compound  symmetry  method  surface energy [J/m²]
perovskite HfCdO3(140)  -  r²SCAN  1.39
triclinic Zn16ZrGe15As8P24(112)  P1, no. 1  r²SCAN  0.83